bcc Mo by PBEsol -> bulk modulus K 278 GPa [observed: bulk modulus = 272.5 GPa (300 K)]
YInAl2As4 (space group P4/mmm) by PET-OMAD-S (machine-learned potential) -> bulk modulus K 78 GPa
N2VW (space group No. 194) by PET-OMat-S (machine-learned potential) -> bulk modulus K 362 GPa
HfZr3O8 (space group Immm) by PBE -> bulk modulus K 199 GPa
Fe3Zn (space group No. 221), at the lattice parameters of Fe3Ag by PBEsol -> bulk modulus K 118 GPa
B2 RhY (space group No. 221) by MACE-MPA-0 (machine-learned potential) -> bulk modulus K 108 GPa
Ge4PbSi3 (space group No. 8) by PET-MAD-S 1.6 (machine-learned potential) -> bulk modulus K 66 GPa
GeSi3 (space group P-4m2) by PBE -> bulk modulus K 81 GPa